Computed values

r2SCAN meta-GGA gives SrMgCu [P6̄2m, #189] a Sr 4d projected DOS at the Fermi level (states/eV per Sr atom) of 0.97 and a Cu 3d projected DOS at the Fermi level (states/eV per Cu atom) of 0.063.
r2SCAN meta-GGA gives Ca₂Pt₄InGe₃ [P4̄m2, #115] a Ca 3d projected DOS at the Fermi level (states/eV per Ca atom) of 0.34, a Pt 5d projected DOS at the Fermi level (states/eV per Pt atom) of 0.35, an In 5s projected DOS at the Fermi level (states/eV per In atom) of 0.049, an In 5p projected DOS at the Fermi level (states/eV per In atom) of 0.38, a Ge 4s projected DOS at the Fermi level (states/eV per Ge atom) of 0.038 and a Ge 4p projected DOS at the Fermi level (states/eV per Ge atom) of 0.44.
r²SCAN+rVV10 gives Rb₃AcTh₂Te₆ [C2/m, #12] an Ac 6d projected DOS at the Fermi level (states/eV per Ac atom) of 1.38, an Ac 5f projected DOS at the Fermi level (states/eV per Ac atom) of 0.074, a Th 6d projected DOS at the Fermi level (states/eV per Th atom) of 1.60, a Th 5f projected DOS at the Fermi level (states/eV per Th atom) of 0.53, a Te 5s projected DOS at the Fermi level (states/eV per Te atom) of 0.004 and a Te 5p projected DOS at the Fermi level (states/eV per Te atom) of 0.098.
r2SCAN meta-GGA predicts that Mn₅Pd₆Zn [Immm, #71] has a Mn 3d projected DOS at the Fermi level (states/eV per Mn atom) of 0.063, a Pd 4d projected DOS at the Fermi level (states/eV per Pd atom) of 0.037 and a Zn 3d projected DOS at the Fermi level (states/eV per Zn atom) of 0.002.